{"compound": "MgTi4S8", "space_group": "R-3m", "method": "r2SCAN", "DOS(E_F) [per eV per atom]": 0.40}
{"compound": "LaPt5Ga2", "space_group": "#71", "method": "r2SCAN", "DOS(E_F) [per eV per atom]": 0.43}
{"compound": "In2Bi", "space_group": "Fmmm", "method": "r2SCAN+rVV10", "DOS(E_F) [per eV per atom]": 0.42}
{"compound": "Zr2GaSb", "space_group": "#11", "method": "r2SCAN", "DOS(E_F) [per eV per atom]": 0.34}
{"compound": "Au3Zn4", "space_group": "R-3m", "method": "r2SCAN", "DOS(E_F) [per eV per atom]": 0.26}
{"compound": "La4RhGe", "space_group": "#15", "method": "r2SCAN", "DOS(E_F) [per eV per atom]": 0.73}
{"compound": "YPd12B4", "space_group": "Im-3", "method": "r2SCAN", "DOS(E_F) [per eV per atom]": 0.18}
{"compound": "NpB6", "space_group": "#221", "method": "r2SCAN", "DOS(E_F) [per eV per atom]": 0.25}
{"compound": "Mg2Pd8Bi", "space_group": "Immm", "method": "r2SCAN", "DOS(E_F) [per eV per atom]": 0.33}
{"compound": "L10 TiAl", "method": "r2SCAN", "DOS(E_F) [per eV per atom]": 0.76}
{"compound": "PbNb5Se8", "space_group": "#12", "method": "r2SCAN", "DOS(E_F) [per eV per atom]": 0.33}
{"compound": "Ba2CaPt4In3", "space_group": "P-4m2", "method": "r2SCAN", "DOS(E_F) [per eV per atom]": 0.55}